DFT results

La5Ge3 (space group P63/mcm) by optB88-vdW => μ_spin(La) 0.00 Bohr magnetons
La5Si3 (space group I4/mcm) by optB86b-vdW => μ_spin(La) 0.00 Bohr magnetons